Simulation summary

formula  symmetry  case  theory  remark  result
CrFeRh4Ga2  #123  -  DFT (r2SCAN)  -  density of states within about 0.4 eV of the Fermi level 0.452 states/eV per atom; spin polarisation near the Fermi level 46.34 %; largest spin moment on one atom 3.446 μB
B2 IrAl  Pm-3m  Bi substituting for Al, 1 in 16  v2-sregTM  -  density of states within about 0.4 eV of the Fermi level 0.517 states/eV per atom
TiMo  #59  -  PET-OMAD-S (machine-learned potential)  -  volume 15.5 Å³/atom
LiEuO2(100)  #62  16.9 Å thick layer  hybrid DFT (HSE06)  doubtful: it includes the strain energy of another functional's geometry  surface energy 1.16 J/m2